First-principles data

ilmenite-type CuVO3 in R-3 by DD-r²SCANH with spin-orbit coupling → calculated E_gap 0.98 eV
CsSnCl₃ in Pnma, spin-unpolarized by r²SCAN+rVV10 → formation enthalpy -1.70 eV/atom